First-principles data

rMS-RPBEl gives La5RuSe4 (I4/m) (remark: doubtful: it includes the strain energy of another functional's geometry) an energy of formation of -1.59 eV per atom.
HSE gives Cl6Mg2Mn (C2/m) (remark: doubtful: it includes the strain energy of another functional's geometry) an energy of formation of -1.87 eV per atom.
WC predicts that Y4BiTe2S (Imma) (remark: doubtful: it includes the strain energy of another functional's geometry) has an energy of formation of -1.40 eV per atom.
WC gives Ge2Ru2Sr (I4/mmm) (remark: doubtful: it includes the strain energy of another functional's geometry) an energy of formation of -0.48 eV per atom.